| Crystal | Symmetry | Case | Theory | Remark | Result |
|---|---|---|---|---|---|
| vapor-phase Cr(CO)4(N2) splitting into neutral Cr(CO)3(N2) and CO fragments | - | - | B2GP-PLYP-D3(BJ)//ωB97X-D3(BJ) | not checked against measurements | bond dissociation energy (BDE) at 0 K 1.79 eV |
| bare (010) face of beta-Ga2O3 | - | Cl atom (bonded to Hf, and to Ga of the surface) of intact adsorbed HfCl4, areal coverage of 0.73 per square nanometer | PBEsol ΔSCF on r²SCAN+rVV10 geometries | its lab check passed, but had no case like this; the surface is metastable, as it has a lower form; at best metastable, as a reacted form is lower; a bond of the surface opens | Cl 2p3/2 binding energy (referenced to the vacuum level of the adsorbate-free surface, calibrated to one measured line) 205.27 eV |
| C | Fd-3m | Mg on C's site next to interstitial H, charge 0, Cs symmetry | r2SCAN | may depend on the cell's size and k-points | H–C bond length at the defect 1.042 Å; Mg–H bond length at the defect 1.567 Å; total spin moment m_spin 1 μ_B |
| a-InGaO (In:Ga = 1:1) | - | O atom (bonded to 2 In and 1 Ga; 3.55 Å from the defect) at an O vacancy holding one H (charge +1; as H on metal; the missing O was bonded to 1 In and 2 Ga; nearest metals Ga at 1.9 Å, In at 2.2 Å, Ga at 2.4 Å, Ga at 2.9 Å and Ga at 3.5 Å) | r2SCAN | not checked against measurements; a learned potential made the glass; without the cell's charged background, about 0.2 eV higher per unit of positive charge; with the core hole its sign may differ | initial-state O 1s binding energy relative to the average for oxygen in the defect-free film 0.19 eV; initial-state chemical shift of the O 1s XPS binding energy from the same atom's defect-free value 0.28 eV |
| wurtzite beryllium monoxide | - | H interstitial paired with an O-site vacancy, charge -3, C1 symmetry, atom: the defect's H, with 2 Be as neighbours | r2SCAN | - | Be–H–Be valence angle 86 deg |
| Y on a Hf site at the (011) twin boundary of monoclinic HfO2 | - | solute on the Hf sublattice 2.3 Å from the boundary plane, charge state -1, coverage one atom per 1.13 nm² | r2SCAN | not checked against measurements; no finite-size charge correction; the two grains differ in potential | E_seg relative to a substitutional site in bulk HfO2 (negative if bound) -0.52 eV |
| gallium monoarsenide | F-43m | H_i at the Ga core of the perfect 60° dislocation, Burgers vector 1/2⟨110⟩, line along ⟨110⟩, glide plane (111), core structure: glide set, with a 5/7 ring and a single period, one defect per 16.0 Å of line | HSE06 on r²SCAN geometries | the same calculation in r2SCAN missed its lab check in Si; includes the potential of a charged line, which depends on the cell | segregation energy from the bulk (charge state +1) to the dislocation core (charge state -1), Fermi level at mid-gap, sign chosen so that positive means attraction 1.20 eV; defect–dislocation interaction energy at defect charge q = +1, with attraction counted as positive 0.63 eV; defect–dislocation interaction energy at defect charge q = -1, with attraction counted as positive 1.67 eV |
| bare 4H-SiC(11-20) | - | surface C atom (bonded to H and 3 Si; 0.1 Å below the adsorbate-free surface's top heavy atom) beside reacted acetic acid (split into C2H3O2 (on C and Si) and H (on C)), coverage 0.93 per nm² | HSE06 ΔSCF on r²SCAN+rVV10 geometries | other products may be lower | C 1s binding energy (referenced to the vacuum level of the adsorbate-free surface, calibrated to one measured line) 288.24 eV; ΔBE(C 1s) vs. the substrate peak 0.34 eV |
| fourth transition state in the aqueous cleavage of the Si-O bond of SiF3-OGa(OH)2(H2O) (a cluster model of a silicate of Ga) by H3PO4 | - | 3 further explicit waters, etchant at 1 mol/L, associative path; at this point: 2 H transfers | B3LYP-D4/C-PCM | - | length of the Si–O bond to the leaving group 1.811 Å; imaginary-mode frequency νi (magnitude) 519 1/cm |
| intermediate 2 of the HF2⁻-induced Si-Si bond cleavage of Si(OH)3-SiF3, a cluster model of silicon, in water | - | 3 further explicit waters, etchant at 1 mol/L, associative path; at this point: with the bond broken and a new group on the center | B3LYP-D4/C-PCM | - | Si(central)–Si(leaving) bond length 5.062 Å; silicon–fluorine distance in the new bond 1.615 Å; angle between the newly formed bond and the leaving-group bond 109 deg |
| columbium carbide | Fm-3m | Cl_i diffusion, host C pushed off its site and replaced by Cl in the relaxed initial state | r2SCAN | not checked against measurements; the small cell strains the interstitial, raising its energy; the small cell strains the saddle, raising its energy; a lower path may have been missed; reaching this path from the most stable site may cost more | migration energy for three-dimensional diffusion excluding zero-point energy 4.18 eV; Em (3D diffusion, with ZPE) 4.18 eV |
| AlSc | Pm-3m | Cu diffusion by exchange with a vacancy, Sc-site substitutional–vacancy pair, vacancy also on the Sc site | PBEsol on r²SCAN geometries | not checked against measurements; the whole cell distorts, so it may depend on the cell's size; an upper bound; activation energies built on it missed their lab check | migration barrier in all three dimensions 1.73 eV; E_saddle,max (solute hops) − E_min (solute–vacancy pair) 1.10 eV |
| GaN(10-10), with one NH2 on each top Ga and one H on each top N | - | reaction N-GaMe2* + N → N-GaMe(CH2)* + NH (hydrogen abstraction by a radical; following N-H* + GaMe3 → N-GaMe2* + CH4; the grafted Ga is bonded to one N and one NH2 of the surface), 0.99 nm² cell | transition-state theory on r²SCAN+rVV10 | not checked against measurements; the products lie above the transition state | lg(r/s⁻¹) per vacant site for reaction from the gas phase at 100 °C and 1 Torr -1.5; lg(r/s⁻¹) per vacant site for reaction from the gas phase at 200 °C and 1 Torr -0.1; lg(r/s⁻¹) per vacant site for reaction from the gas phase at 300 °C and 1 Torr 0.8; lg(r/s⁻¹) per vacant site for reaction from the gas phase at 400 °C and 1 Torr 1.5 |
| Si2H6* → SiH3SiH2* + H* on Rh(111) precovered with 1.3 hfac nm⁻² | - | 1.57 nm² cell, hfac: hexafluoroacetylacetonate | RPBE//rev-vdW-DF2 | not checked against measurements; it may split as it lands | reaction energy for separately adsorbed reactants and products -2.25 eV |
| B3-type AlN with Dy at 25% cation-site occupancy | - | 0 GPa, Al36Dy12N48 quasirandom supercell, single configuration | r²SCAN+rVV10 | - | effective coordination of Al atoms 4.0; average length of bonds to Al 1.917 Å; effective coordination of Dy atoms 4.0; average length of bonds to Dy 2.216 Å; effective coordination of N atoms 3.5; average length of bonds to N 1.944 Å |
| a-Al2O3/(-201) β-Ga2O3 heterostructure | - | O atom (bonded to 4 Ga at 1.93 to 2.07 Å; 4.6 Å from the defect's centre; 1.6 Å into the β-Ga2O3 from the interface) at an O vacancy (charge +2; 6.0 Å into the β-Ga2O3 from the interface) in a stack | PBEsol ΔSCF on HSE06 geometries | atoms' shifts narrowly missed their lab check; one small model of the interface; the glass has partly ordered | ΔBE (O 1s, same atom, with defect minus without) 0.96 eV; initial-state O 1s binding energy shift relative to the same atom in the defect-free structure 1.00 eV; final-state component of the O 1s CLS vs. the same atom in the defect-free cell -0.04 eV |